First-principles data

r2SCAN molecular dynamics run on 4H-SiC(0001), with one OH on each top Si atom, recoil ejection of H from the surface, 0.98 nm² slab at 0 K, outermost H launched along the outward normal, 1 bond to substrate O (remark: not checked against measurements) finished: threshold recoil energy = 6.06 eV, ratio of the threshold recoil energy to the frozen-atom removal energy = 1.14
LAK on r2SCAN geometries run on amorphous oxide with a metal composition of In:Ga:Zn = 1:4:1, O atom (bonded to 1 In and 2 Ga; to 2 In and 2 Ga without the defect; 2.48 Å from the defect) at interstitial H (charge -1; as a hydroxyl; nearest metals Ga at 2.4 Å, In at 2.4 Å, Ga at 2.5 Å, Zn at 2.6 Å and Ga at 2.7 Å) (remark: such values missed their lab check; a learned potential made the glass; metals trap two of the electrons, and in HSE06 such forms are almost never as stable as charge +1) finished: quadrupole coupling C_Q of ¹⁷O = 4.59 MHz
PBEsol on r2SCAN+rVV10 geometries run on a shorted capacitor of polar (Pca21) Hf0.5Zr0.5O2 (001) between Ti-ended TiN(111) electrodes, 8 cation planes thick, ordered alloy, rock-salt TiN strained to fit the film, abrupt single-domain model, polarization counted from cubic fluorite, with 1/2 O added for each outermost cation at its top interface, polarized toward the top interface (remark: not checked against measurements; electrons in the film probably pin an interface's barrier; the reference film became distorted at an interface) finished: shift of the top interface's electron barrier from the stoichiometric interface's = 0.11 eV
HSE06 ΔSCF run on amorphous Al2O3 on amorphous In3GaZn2O8, O atom (bonded to 2 Al at 1.71 to 1.75 Å and 1 In at 2.16 Å; 2.9 Å from the defect's centre; 0.9 Å into the amorphous In3GaZn2O8 from the interface) at an O vacancy (charge +2; 1.2 Å into the amorphous Al2O3 from the interface) in a stack (remark: atoms' shifts narrowly missed their lab check; one small model of the interface; includes a wider rearrangement of the stack) finished: core-level O 1s binding-energy shift (relative to the mean line inside the amorphous In3GaZn2O8 without the defect) = 0.94 eV
PBEsol run on SrZrO3 perovskite with 2 Ta on Zr sites and 1 strontium vacancy per 8 f.u., lowest-energy configuration found, zero stress, space group P1, pseudocubic axes with a ≤ b ≤ c (remark: the same calculation in PBEsol on the r2SCAN+rVV10 structure missed its lab check) finished: optical permittivity along a = 4.72, optical permittivity along b = 4.71, optical permittivity along c = 4.78
r2SCAN run on ruthenium metal (space group P6_3/mmc), substitutional-interstitial Ta-O pair (Ta on the Ru site), 96-atom host supercell, defects separated by 1.94 Å, no host atom adjacent to both, 3 ruthenium atoms next to the oxygen finished: shortest O-Ru distance = 1.87 Å
PBEsol run on C diffusion along the coincidence interface of Cu(111) with Mo(110), matched at 10:8 surface cells, rotated by 5.3°, Mo strained by 0.3% and -1.7% (remark: the same calculation in r2SCAN missed its lab check; an idealized interface) finished: segregation energy from its most stable site in bulk Cu (negative if bound) = -1.97 eV
r2SCAN run on amorphous oxide with a metal composition of In:Ga:Zn = 4:1:1, O atom (bonded to 4 In; 3.12 Å from the defect) at an O vacancy with one H 3.7 Å away (charge -1; as H on metal; the missing O was bonded to 4 In; the metals nearest to the vacant site are Ga at 1.7 Å, In at 1.7 Å, In at 1.8 Å, In at 3.2 Å and Zn at 3.6 Å) (remark: such values missed their lab check; a learned potential made the glass; it may ionize in a larger cell; metals trap two of the electrons, and in HSE06 such forms are almost never as stable as charge +1) finished: quadrupole coupling C_Q of ¹⁷O = 1.73 MHz, field-gradient asymmetry η = 0.20
LAK on r2SCAN geometries run on Sn-doped InP (F-43m, 3.1×10²⁰ cm⁻³, 1.56% of P sites substituted), non-SOC calculation, ordered array of charge-neutral dopants, undoped r2SCAN+rVV10 cell parameters (remark: not checked against measurements; its carriers are neither clearly free nor bound; the valence band edge is ill-defined) finished: shift on doping of the lowest level into which the valence band edge splits (majority spin) = -0.158 eV, spectral weight of the lowest level into which the valence band edge splits (majority spin) = 49 %, shift on doping of the second-lowest level into which the valence band edge splits (majority spin) = 0.235 eV, spectral weight of the second-lowest level into which the valence band edge splits (majority spin) = 49 %
HSE06 on r2SCAN+rVV10 geometries run on polar orthorhombic (Pca21) Hf0.5Zr0.5O2, (101) film at 0% biaxial strain, one quasi-random Hf16Zr16O64 cell, uniform polarization reversal with the polar and spacer layers swapping roles (remark: not checked against measurements; may be too low, as this method's own top may lie elsewhere; another path to the same state is lower) finished: switching barrier = 41.5 meV per formula unit
transition-state theory on RPBE with r2SCAN+rVV10's prefactor run on single Bi adatom at a type-A step edge (square microfacet) of Os(0001) (remark: the same calculation in r2SCAN+rVV10 missed its lab check on barriers) finished: rate per path of hopping on the terrace (25 °C) = 3.8e+09 s⁻¹, rate per path of hopping on the terrace (100 °C) = 1.2e+10 s⁻¹, rate per path of hopping on the terrace (250 °C) = 4.5e+10 s⁻¹
RPBE run on Ti adatom on W(211) (remark: the same calculation in r2SCAN+rVV10 missed its lab check on metal adatoms) finished: adsorption energy from the free atom (negative if bound) = -5.432 eV